First-principles data

hybrid DFT (HSE06) gives a Co interstitial defect in t-zirconium oxide a nearest-neighbour distance dNN of Co (neighbour: O), charge 0 of 2.03 Å and a nearest-neighbour distance dNN of Co (neighbour: O), charge -1 of 2.05 Å.